Simulation summary

LAK on r2SCAN geometries predicts that an O atom (bonded to 3 In and 1 Ga at 1.93 to 2.37 Å) in a-In-Ga-O (cation ratio In:Ga = 1:2) (quenched sample no. 4, free of defects) (remark: such values missed their lab check; a learned potential made the glass) has a quadrupole coupling C_Q of ¹⁷O of 2.48 MHz.
LAK on r2SCAN geometries gives an O atom (bonded to 3 Ga; 3.61 Å from the defect) at interstitial H (charge +1; as a hydroxyl; nearest metals Ga at 2.4 Å, Ga at 2.5 Å, Ga at 2.9 Å, Ga at 3.1 Å and Zn at 3.3 Å) in amorphous Ga-Zn oxide (Ga:Zn = 5:1) (remark: such values missed their lab check; a learned potential made the glass) a quadrupole coupling C_Q of ¹⁷O of 5.02 MHz.